Simulation summary

HSE06 hybrid DFT run on gallium(III) nitride, N_Ga, charge +3, spin 1/2, about Cs symmetry, nucleus: Ga with 4 N at 1.94 to 1.96 Å, 3.49 Å from the atom with the most spin (remark: the isotropic part lacks core polarization) finished: A_iso(⁶⁹Ga) = -8.51 MHz, anisotropic part (A∥ − a_iso)/2 of the ⁶⁹Ga hyperfine interaction = 0.49 MHz